Calculated properties

When ordered Mg0.5Cd0.5S (P-4m2) (-3.6% biaxial strain in the (001) plane, other dimensions held) is calculated with HSE, the theoretical smallest direct gap is 3.248 eV.